DFT results

LaScPd₂InGa in P2₁/m, #11 by PBEsol => volume 20.5 Å³ per atom
Pd₅Ag₂Sb in I4/mmm, #139 by PET-MAD-S 1.6 (machine-learned potential) => C44 69.58 GPa, Hill-averaged Poisson ratio 0.340, vL (polycrystal) 4.144 km s⁻¹, polycrystalline shear wave velocity 2.041 km s⁻¹, Debye temperature (elastic) 270.0 K
LuSbO₄ in I4₁/amd, #141 by HSE06 => calculated VBM–CBM gap 4.15 eV
Al₅NP₂As₂ in R3m, #160 by LDA (remark: doubtful: the gap is so narrow that the bands may be crossed or inverted) => calculated VBM–CBM gap 0.04 eV
MoCoPt2 in P4/mmm by PBEsol => DOS near EF (about ±0.2 eV) 1.309 states/eV per atom, mean magnitude of the group velocity on the Fermi surface 2.628 10⁵ m/s, spin polarization around the Fermi energy 17.92 %, highest spin moment of any atom 0.665 Bohr magnetons
SiCoGe in Pnma, -1% uniaxial strain along [010] by PET-OMat-S (machine-learned potential) => volume 14.4 Å³ per atom
Rb2PbCl4 in C2/m by M05-2X => calculated VBM–CBM gap 6.75 eV
V₅Al in C2/m, #12 by r2SCAN => ⟨d⟩ from the V site to its 14 NNs 2.780 Å
UCu₂Ge₂ in I4/mmm, #139 by r2SCAN => DOS near EF (about ±0.2 eV) 0.478 states/eV per atom, spin polarization around the Fermi energy 59.03 %, highest spin moment of any atom 2.560 Bohr magnetons; vs experiment: ordered moment 1.6 μB (ThCr2Si2 type, for U)
YMn₃Al₃GaO₁₂ in R3̄, #148, 120° spin structure by HSE06 => calculated minimum direct energy gap 4.535 eV, highest spin moment of any atom 3.811 Bohr magnetons, energy relative to the solution from a ferromagnetic initial guess -9.857 meV per Mn atom
Al2TeSe4 in C2/m by HSE06+D3 => electron band mass 0.29 m0
Ba₃Pd₂Ag₂ in Immm, #71 by PBEsol => DOS near EF (about ±0.2 eV) 0.486 states/eV per atom
As4S3Te3, sheet, -1.5% biaxial strain in its plane by PBEsol => directional harmonic mean hole mass ⟨1/mh*⟩⁻¹ 0.268 m0, strain energy per atom 2.679 meV/atom, average in-plane stress (tensile positive) -1.121 N/m
CdGeO₃ in R3̄c, #167 by r2SCAN => density 7.458 g/cc, average nearest-neighbor distance 1.972 Å, unit-cell parameter a 5.274 Å, c 12.92 Å, ⟨d⟩ from the Cd site to its 3 NNs 2.205 Å; vs experiment: CdGeO3 (diopside type, C2/c): density 5.7 g/cm³ (direct density measurement)
C₂H₈ClNOSn in P1̄, #2 by G0W0+BSE => binding energy of the lowest zero-momentum exciton 1.517 eV, first bright exciton energy EX 4.285 eV, refractive index at λ = 589 nm from the Bethe–Salpeter equation 1.705
C₃₈H₄₀Cl₆N₆O₂S₂ in P1̄, #2 by r²SCAN+D3(BJ) (remark: doubtful: the cell isn't fully relaxed) => electron band mass 1.04 m0
ordered Zr₀.₅Ti₀.₅PtSi in R3m, #160 by PBEsol => K0 173 GPa
Ni₂Co₇ in Immm, #71, (100) biaxial strain, ε = +1% by r2SCAN => net magnetization 1.59 μB/atom
CdAl2O4 in P21/m, -2% biaxial strain in the (001) plane by PBEsol => volume 10.0 Å³ per atom
CsNaOsO₄ in I4̄, #82 by BLYP => G_VRH 5.96 GPa, Young's modulus (Voigt–Reuss–Hill average) 15.62 GPa, C11 27.06 GPa, C12 4.19 GPa, C13 9.40 GPa
NaBe₄Bi₃ in R3̄m, #166 by SevenNet-l3i5 (machine-learned potential) (remark: doubtful: it relaxed to a cell whose proportions differ from the given one's by over 8%) => volume 21.4 Å³ per atom
Ir₅Ga₃ in Cmmm, #65 by BLYP => DOS near EF (about ±0.2 eV) 0.697 states/eV per atom
Ag₂Cu₄Al in Imm2, #44 by EAM (force field) (remark: doubtful: it relaxed to a cell whose proportions differ from the given one's by over 8%; without LO-TO splitting) => highest-frequency Γ mode without LO–TO splitting 259 1/cm
UCd₂O₅ in C2/c, #15, (001) biaxial strain, ε = +3% by r2SCAN => unit-cell parameter a 12.00 Å, c 7.870 Å, density 7.602 g/cc, average nearest-neighbor distance 2.100 Å, smallest first-neighbour distance of cadmium 2.200 Å, ε⊥ (normal to the (001) plane) -4.556 %
La8Cu2Ag in C2/m by PET-MAD-S 1.6 (machine-learned potential) => volume 29.8 Å³ per atom
Zr₃S₂Te₂Se₂ in P1, #1, P1 atomic arrangement with 40% mixed pairs by MACE-MPA-0 (machine-learned potential) (remark: doubtful: it includes the strain energy of another functional's geometry) => energy per atom referenced to the P1-ordered phase with 67% unlike pairs -3.030 meV/atom
FeCu₃C₆N₆ in P3̄1m, #162 by PBEsol (remark: doubtful) => volume 15.6 Å³ per atom
CuIrI6 in C2/m by rev-vdW-DF2 => volume 32.0 Å³ per atom
SiGeSb2Se6 in R-3, R-3 order with 100% unlike pairs by MACE-MPA-0+D3(BJ) (machine-learned potential) => volume 26.3 Å³ per atom
Li₂BeSiTe₄ in P1, #1 by BEEF-vdW (remark: doubtful: it includes the strain energy of another functional's geometry) => formation energy -0.40 eV per atom
Ni₄RhAl₅ in P4/mmm, #123 by HSE06 => DOS near EF (about ±0.2 eV) 0.240 states/eV per atom
HfNb₂Pd₁₅Si₃ in Cmmm, #65, under uniaxial strain of -1.6% in the [010] direction by r2SCAN => volume 15.3 Å³ per atom